Simulation summary

Crystal, Space group, System, Functional, Result
K2NiF4-type Sr₂MnO₄ (001) surface, -, "terminated by O over Sr, from the bulk band edges", r²SCAN+U, electron affinity 2.68 eV
beta-Ga2O3, C2/m, Cl on O's site next to Si on Ga's site, HSE06 hybrid DFT, binding energy of the complex (positive = bound) for (Cl_O-Si_Ga)²⁺ formed from Cl_O⁺ + Si_Ga⁺ -1.16 eV